DFT-r2SCAN predicts that interstitial O at the C54-TiSi₂(001)/N-terminated TiN(111) coincidence interface (one solute atom in 1.38 nm², cells matched 7:19 at the surfaces, in-plane twist 4.2°, TiN strains -3.1% and -3.6%, abc setting ordered shortest to longest) (remark: not checked against measurements; an idealized interface, with no sites tried inside the TiN; may depend strongly on the coverage; the fracture surfaces are metastable; the host has moments that may be an artifact; the conductor would break within itself first) has an E_seg^FS, interstitial solute from bulk TiSi₂ to the TiSi₂ fracture surface (negative = bound) of -4.22 eV.